r2SCAN+rVV10 predicts that manganese incorporated on the molybdenum sublattice in 2H-molybdenum(IV) selenide has a number of singly occupied orbitals in the 0 charge state of 1, a number of singly occupied orbitals in the -1 charge state of 2 and a number of singly occupied orbitals in the -2 charge state of 3.